We ran r2SCAN on FeNaCs2Cl6 double perovskite(110) surface (Fm-3m) (t_film = 14.5 Å) and found that its net magnetization is 0.50 μ_B/atom.